Computed values

Within r2SCAN meta-GGA, the orthorhombic Rh$_5$LaSi$_2$ (001) surface (space group Immm, orthorhombic) is found to have a surface energy γ of 1.8 J/m2. The (011) surface of TaPt3 (space group Pmmn) was studied in r2SCAN+rVV10, where its surface energy γ equals 2.8 J/m2.